Computed values

CH* ⟶ C* + H* on Mo3Si(110) with Si termination by harmonic transition-state theory on RPBE//rev-vdW-DF2 → log10(kf/s⁻¹) at 200 °C -0.7, log10(kf/s⁻¹) at 300 °C 1.8, log10(kf/s⁻¹) at 400 °C 3.5, log10(k_rev/s⁻¹) at 300 °C, per site at unit coverages 11.3
SiH2N(CH3)2* dissociation to SiHN(CH3)2* + H* at the (110) surface of molybdenum by harmonic transition-state theory on RPBE//rev-vdW-DF2 → log10(kf/s⁻¹) at 200 °C 11.8, log10(kf/s⁻¹) at 300 °C 12.1, log10(kf/s⁻¹) at 400 °C 12.3, log10(k_rev/s⁻¹) at 300 °C, per site at unit coverages 3.7
CH3NCH2* dissociation to CH3NCH* + H* at the (111) surface of iridium by harmonic transition-state theory on RPBE//rev-vdW-DF2 → log10(kf/s⁻¹) at 200 °C 8.6, log10(kf/s⁻¹) at 300 °C 9.5, log10(kf/s⁻¹) at 400 °C 10.2, log10(k_rev/s⁻¹) at 300 °C, per site at unit coverages 4.3, reactive sticking coefficient at 300 °C (log10) -2.1
the reaction SiN(CH3)2* + H* → HN(CH3)2* + Si* on Si-terminated NbSi2(10-12) by harmonic transition-state theory on r2SCAN+rVV10//rev-vdW-DF2 (remark: the same calculation in rev-vdW-DF2 missed its lab check on barriers; the saddle is only one stage's, and another may be higher; DFT didn't follow the whole path) → base-10 logarithm of the per-site forward rate constant in s⁻¹ at 200 °C and unit coverages -3.0, base-10 logarithm of the per-site forward rate constant in s⁻¹ at 300 °C and unit coverages -0.4, base-10 logarithm of the per-site forward rate constant in s⁻¹ at 400 °C and unit coverages 1.5, log10(k_rev/s⁻¹) at 300 °C, per site at unit coverages 6.2
SiIN(CH3)2(a) → SiN(CH3)2(a) + I(a) on the Si-terminated (112) face of the tetragonal polymorph of MoSi2 by harmonic transition-state theory on rev-vdW-DF2 (remark: this method missed its lab check on barriers) → log10(kf/s⁻¹) at 200 °C 11.0, log10(kf/s⁻¹) at 300 °C 11.2, log10(kf/s⁻¹) at 400 °C 11.4, log10(k_rev/s⁻¹) at 300 °C, per site at unit coverages 9.8
reaction Mo((CH3)3CN)2(N(CH3)2)2(NH)* → Mo((CH3)3CN)2(HN(CH3)2)(N(CH3)2)N* on Mo/N-terminated β-Mo2N(001) by harmonic transition-state theory on r2SCAN+rVV10//rev-vdW-DF2 (remark: the same calculation in rev-vdW-DF2 missed its lab check on barriers; further bonds break past the saddle) → log10(kf/s⁻¹) at 200 °C 4.8, log10(kf/s⁻¹) at 300 °C 6.1, log10(kf/s⁻¹) at 400 °C 7.1, log10 of the reverse rate constant in s⁻¹ at 300 °C 7.4
W(CH3)2* dissociation into W(CH3)* and CH3* on W(110) by harmonic transition-state theory on r2SCAN+rVV10//rev-vdW-DF2 (remark: the same calculation in rev-vdW-DF2 missed its lab check on barriers) → log10(kf/s⁻¹) at 200 °C 4.8, log10(kf/s⁻¹) at 300 °C 6.2, log10(kf/s⁻¹) at 400 °C 7.2, log10(k_rev/s⁻¹) at 300 °C, per site at unit coverages 6.6
CH3CCC(CH3)O* dissociation to CH3CCCCH3* + O* on the NiAl(110) surface exposing both Al and Ni by harmonic transition-state theory on RPBE//rev-vdW-DF2 → log10(kf/s⁻¹) at 200 °C 1.4, log10(kf/s⁻¹) at 300 °C 3.4, log10(kf/s⁻¹) at 400 °C 4.8, log10(k_rev/s⁻¹) at 300 °C, per site at unit coverages 2.8, reactive sticking coefficient at 300 °C (log10) -5.7
Rh(acac)3* → Rh(acac)2* + acac* on Rh(211), acac: acetylacetonate by harmonic transition-state theory on RPBE//rev-vdW-DF2 (remark: DFT didn't follow the whole path) → log10(kf/s⁻¹) at 200 °C -8.5, log10(kf/s⁻¹) at 300 °C -5.0, log10(kf/s⁻¹) at 400 °C -2.4, log10(k_rev/s⁻¹) at 300 °C, per site at unit coverages -18.1, reactive sticking coefficient at 300 °C (log10) -26.2
dissociation of adsorbed CH3NH2 into CH3NH* and H* on Si-terminated NiSi2(111) by harmonic transition-state theory on rev-vdW-DF2 (remark: this method missed its lab check on barriers) → log10(kf/s⁻¹) at 200 °C 4.5, log10(kf/s⁻¹) at 300 °C 5.9, log10(kf/s⁻¹) at 400 °C 6.9, log10(k_rev/s⁻¹) at 300 °C, per site at unit coverages 2.6, reactive sticking coefficient at 300 °C (log10) -1.9
reaction cyclo[CH2CH2CHCHCH]* → CpH* + H* on Al-terminated γ-TiAl(110) by harmonic transition-state theory on r2SCAN+rVV10//rev-vdW-DF2 (remark: the same calculation in rev-vdW-DF2 missed its lab check on barriers; the slab's lower magnetic state isn't used) → log10(kf/s⁻¹) at 200 °C 5.0, log10(kf/s⁻¹) at 300 °C 6.4, log10(kf/s⁻¹) at 400 °C 7.4, log10(k_rev/s⁻¹) at 300 °C, per site at unit coverages 5.2
the reaction Ta(NH2)Br* → TaBr* + NH2* on N-terminated ε-TaN(10-11) by harmonic transition-state theory on RPBE//rev-vdW-DF2 → log10(kf/s⁻¹) at 200 °C 5.9, log10(kf/s⁻¹) at 300 °C 7.1, log10(kf/s⁻¹) at 400 °C 8.0, log10(k_rev/s⁻¹) at 300 °C, per site at unit coverages 6.7
reaction Ta(N(CH3)2)2* → Ta(N(CH3)2)* + N(CH3)2* on Al-terminated Al3Ta(110) by harmonic transition-state theory on r2SCAN+rVV10//rev-vdW-DF2 (remark: the same calculation in rev-vdW-DF2 missed its lab check on barriers) → log10(kf/s⁻¹) at 200 °C 1.0, log10(kf/s⁻¹) at 300 °C 3.2, log10(kf/s⁻¹) at 400 °C 4.7, log10(k_rev/s⁻¹) at 300 °C, per site at unit coverages 5.5
reaction Ti(CH3CH(CH3)O)N* → TiN* + CH3CH(CH3)O* on N/Ti-terminated TiN(100) by harmonic transition-state theory on RPBE//rev-vdW-DF2 → log10(kf/s⁻¹) at 200 °C -4.5, log10(kf/s⁻¹) at 300 °C -1.5, log10(kf/s⁻¹) at 400 °C 0.6, log10(k_rev/s⁻¹) at 300 °C, per site at unit coverages 7.2
reaction Ir(EtCp)* → Ir* + (EtCp)* on Al/Ir-terminated IrAl(110) by harmonic transition-state theory on optB88-vdW//rev-vdW-DF2 (remark: the same calculation in rev-vdW-DF2 missed its lab check on barriers; the barrier may be too low, as DFT didn't follow the whole path; a much lower path may exist; DFT didn't follow the whole path) → log10(kf/s⁻¹) at 200 °C -10.9, log10(kf/s⁻¹) at 300 °C -6.8, log10(kf/s⁻¹) at 400 °C -4.0, log10(k_rev/s⁻¹) at 300 °C, per site at unit coverages 2.8
the reaction SiH2Cl* → SiHCl* + H* on Si-terminated C54-TiSi2(111) by harmonic transition-state theory on RPBE//rev-vdW-DF2 → log10(kf/s⁻¹) at 200 °C 11.5, log10(kf/s⁻¹) at 300 °C 11.7, log10(kf/s⁻¹) at 400 °C 11.8, log10(k_rev/s⁻¹) at 300 °C, per site at unit coverages 9.6
dissociation of surface-bound cyclo[CH(SiI)CHCHCHCH] into cyclo[CH(Si)CHCHCHCH]* and I* on CoSi2(111) terminated by Si by harmonic transition-state theory on rev-vdW-DF2 (remark: this method missed its lab check on barriers) → log10(kf/s⁻¹) at 200 °C 10.9, log10(kf/s⁻¹) at 300 °C 11.6, log10(kf/s⁻¹) at 400 °C 12.1, log10(k_rev/s⁻¹) at 300 °C, per site at unit coverages 6.8
reaction Al(CH3CH(CH2)CH3)2* + ScCp2Cl* → Al(CH3CH(CH2)CH3)2Cl* + ScCp2* on Al/Sc-terminated Al3Sc(111) by harmonic transition-state theory on r2SCAN+rVV10//rev-vdW-DF2 (remark: the same calculation in rev-vdW-DF2 missed its lab check on barriers) → base-10 logarithm of the per-site forward rate constant in s⁻¹ at 200 °C and unit coverages 7.0, base-10 logarithm of the per-site forward rate constant in s⁻¹ at 300 °C and unit coverages 8.0, base-10 logarithm of the per-site forward rate constant in s⁻¹ at 400 °C and unit coverages 8.7, log10(k_rev/s⁻¹) at 300 °C, per site at unit coverages 9.2
the reaction SiHCl* → SiH* + Cl* on Si-terminated TaSi2(10-12) by harmonic transition-state theory on rev-vdW-DF2 (remark: this method missed its lab check on barriers) → log10(kf/s⁻¹) at 200 °C 5.8, log10(kf/s⁻¹) at 300 °C 7.1, log10(kf/s⁻¹) at 400 °C 8.0, log10(k_rev/s⁻¹) at 300 °C, per site at unit coverages 3.9
C2H2(ads) → CHC(ads) + H(ads) on Si-terminated RhSi(011) (MnP type, axes b < a < c) by harmonic transition-state theory on r2SCAN+rVV10//rev-vdW-DF2 (remark: the same calculation in rev-vdW-DF2 missed its lab check on barriers) → log10(kf/s⁻¹) at 200 °C 0.9, log10(kf/s⁻¹) at 300 °C 3.1, log10(kf/s⁻¹) at 400 °C 4.6, log10(k_rev/s⁻¹) at 300 °C, per site at unit coverages 8.0, reactive sticking coefficient at 300 °C (log10) 0.0
reaction Ru(Me-amd)2(CO)2* + O* → Ru(Me-amd)(CO)2* + CH3NC(CH3)(O)NCH3* on Ru(0001), Me-amd: N,N'-dimethylacetamidinate by harmonic transition-state theory on rev-vdW-DF2 (remark: this method missed its lab check on barriers; only an estimate, as no saddle converged) → base-10 logarithm of the per-site forward rate constant in s⁻¹ at 200 °C and unit coverages 1.5, base-10 logarithm of the per-site forward rate constant in s⁻¹ at 300 °C and unit coverages 3.6, base-10 logarithm of the per-site forward rate constant in s⁻¹ at 400 °C and unit coverages 5.2, log10(k_rev/s⁻¹) at 300 °C, per site at unit coverages 1.1
CH3C(C)C* dissociation to CH2C(C)C* + H* at the (111) surface of nickel by harmonic transition-state theory on rev-vdW-DF2 (remark: this method missed its lab check on barriers) → log10(kf/s⁻¹) at 200 °C 0.1, log10(kf/s⁻¹) at 300 °C 2.3, log10(kf/s⁻¹) at 400 °C 3.9, log10(k_rev/s⁻¹) at 300 °C, per site at unit coverages 7.3
the reaction AlH2* + CuI* → AlH2I* + Cu* on Al-terminated θ-CuAl2(001) by harmonic transition-state theory on RPBE//rev-vdW-DF2 (remark: the surface itself rearranges) → base-10 logarithm of the per-site forward rate constant in s⁻¹ at 200 °C and unit coverages 5.5, base-10 logarithm of the per-site forward rate constant in s⁻¹ at 300 °C and unit coverages 6.7, base-10 logarithm of the per-site forward rate constant in s⁻¹ at 400 °C and unit coverages 7.5, log10(k_rev/s⁻¹) at 300 °C, per site at unit coverages 10.3
COOH_ad → CO2_ad + H_ad on the (010) facet of ScSi terminated by both Sc and Si (axis lengths c < a < b) by harmonic transition-state theory on r2SCAN+rVV10//rev-vdW-DF2 (remark: the same calculation in rev-vdW-DF2 missed its lab check on barriers; the program warned about an electronic state) → log10(kf/s⁻¹) at 200 °C 4.2, log10(kf/s⁻¹) at 300 °C 5.6, log10(kf/s⁻¹) at 400 °C 6.7, log10(k_rev/s⁻¹) at 300 °C, per site at unit coverages -6.4
the reaction Hf(CH2)* → Hf* + CH2* on Hf/N-terminated HfN(100) by harmonic transition-state theory on rev-vdW-DF2 (remark: this method missed its lab check on barriers; the program warned about an electronic state) → log10(kf/s⁻¹) at 200 °C -9.2, log10(kf/s⁻¹) at 300 °C -5.4, log10(kf/s⁻¹) at 400 °C -2.7, log10(k_rev/s⁻¹) at 300 °C, per site at unit coverages 8.7
the reaction AlH2F* → AlHF* + H* on Al/Co-terminated CoAl(110) by harmonic transition-state theory on rev-vdW-DF2 (remark: this method missed its lab check on barriers) → log10(kf/s⁻¹) at 200 °C 13.0, log10(kf/s⁻¹) at 300 °C 13.1, log10(kf/s⁻¹) at 400 °C 13.1, log10(k_rev/s⁻¹) at 300 °C, per site at unit coverages 11.5, reactive sticking coefficient at 300 °C (log10) 0.0
scission of chemisorbed CCHCHCHCHC into adsorbed CHCHCHC and adsorbed CHC on CsCl-type RuSi(110) with Ru/Si termination by harmonic transition-state theory on rev-vdW-DF2 (remark: this method missed its lab check on barriers) → log10(kf/s⁻¹) at 200 °C -0.8, log10(kf/s⁻¹) at 300 °C 1.6, log10(kf/s⁻¹) at 400 °C 3.4, log10(k_rev/s⁻¹) at 300 °C, per site at unit coverages 7.6
surface reaction CH3CH(CH)NC(CH3)NCH(CH2)CH3(ads) + O(ads) → CH3CH(CH)NC(CH3)NCH(CH)CH3(ads) + OH(ads) on Co(0001) by harmonic transition-state theory on optB88-vdW//rev-vdW-DF2 (remark: the same calculation in rev-vdW-DF2 missed its lab check on barriers; the barrier may be far too high, as the path may not begin at the reactant's lowest pose) → base-10 logarithm of the per-site forward rate constant in s⁻¹ at 200 °C and unit coverages 0.2, base-10 logarithm of the per-site forward rate constant in s⁻¹ at 300 °C and unit coverages 2.5, base-10 logarithm of the per-site forward rate constant in s⁻¹ at 400 °C and unit coverages 4.2, log10(k_rev/s⁻¹) at 300 °C, per site at unit coverages 2.7
splitting of CH2CCHCCH* into CH2CCHC* + CH* on the mixed nickel/silicon-terminated NiSi(111) surface by harmonic transition-state theory on RPBE//rev-vdW-DF2 (remark: the saddle has no imaginary mode on a rigid slab; a much lower path may exist) → log10(kf/s⁻¹) at 200 °C -10.7, log10(kf/s⁻¹) at 300 °C -6.6, log10(kf/s⁻¹) at 400 °C -3.7, log10(k_rev/s⁻¹) at 300 °C, per site at unit coverages -0.6, reactive sticking coefficient at 300 °C (log10) -0.3